Calculated properties

Calculations on Se3Te2 (Cc) (+3.6% biaxial strain in the (001) plane, other dimensions held) with MGGAC (remark: doubtful) yield a directional harmonic mean hole mass ⟨1/mh*⟩⁻¹ of 0.940 m_e.
With PET-OMat-S (machine-learned potential), we obtain for TiNbSb (P4/nmm) a ΔEf of -0.29 eV per atom.
With BEEF-vdW, we obtain for AlB₂N₂P (P3m1) (fixed GaB₂N₂P cell) a calculated band gap Eg of 0.66 eV.
With HSE06, we obtain for AlGeTaO₆ (P4₂nm) (uniaxially strained by +3% along [001], zero transverse strain) a calculated band gap Eg of 3.56 eV.
Calculations on TaW₂S₄Se₂ (P3m1) with r2SCAN-L yield a density of states N(E) averaged over approximately EF ± 0.2 eV of 0.292 states/eV per atom.
Calculations on Ta₂IrAl₃ (P6₃/mmc) (P = 8 GPa) with r2SCAN-L yield a cell volume per atom of 14.7 A^3/atom.
Calculations on Nb2WCo4Ag (Pmmm) with PET-OMat-S (machine-learned potential) yield a G_VRH of 81.12 GPa, a Young's modulus (Voigt–Reuss–Hill average) of 214.2 GPa, a Poisson's ratio from the Hill-averaged bulk and shear moduli of 0.320, a polycrystalline longitudinal sound velocity of 5.349 km s⁻¹, a polycrystalline transverse sound velocity of 2.751 km s⁻¹ and a Debye temperature from elastic constants of 382.3 K.
With r2SCAN+SOC, we obtain for SnSi7C3Ge5 (R3m) a calculated band gap Eg of 0.00 eV.